Within PBEsol, Al5GeP4 in I-4 is found to have a bulk modulus K of 78 GPa. NiAs-type lanthanum monoiodide was studied in r2SCAN+rVV10, where its bulk modulus K equals 48 GPa. tetragonal RhTaO4 in I41md was studied in r2SCAN+rVV10, where its bulk modulus K equals 255 GPa. Within r2SCAN, cubic CsUO3 in Pm-3m is found to have a bulk modulus K of 143 GPa. rhombohedral Ni5Ta4O15 in R-3 was studied in r2SCAN, where its bulk modulus K equals 180 GPa. Within r2SCAN+U+rVV10, monoclinic BaNi7Co2O18 in C2/m is found to have a bulk modulus K of 66 GPa. Within r2SCAN+rVV10, orthorhombic BaRhCu in Imma is found to have a bulk modulus K of 86 GPa. Within r2SCAN, Chevrel-phase YbMo6S8 is found to have a bulk modulus K of 76 GPa. hexagonal Ca2Mo3O8 in P63mc was studied in r2SCAN, where its bulk modulus K equals 154 GPa. SbP5 in P2/m was studied in r2SCAN+rVV10, where its bulk modulus K equals 28 GPa. Within r2SCAN, monoclinic Bi(IO3)3 in P21/c is found to have a bulk modulus K of 31 GPa. rhombohedral SrMg6Al6Ti2O20 in R-3 was studied in r2SCAN+U, where its bulk modulus K equals 173 GPa. Within r2SCAN, RhCdSn in Fddd is found to have a bulk modulus K of 107 GPa. NaAcTeSe in R3m was studied in r2SCAN+rVV10, where its bulk modulus K equals 31 GPa. monoclinic ThSb3N in P21/m was studied in LDA, where its bulk modulus K equals 71 GPa. tetragonal Cu4Te2SeCl in I-42m was studied in r2SCAN+rVV10, where its bulk modulus K equals 62 GPa.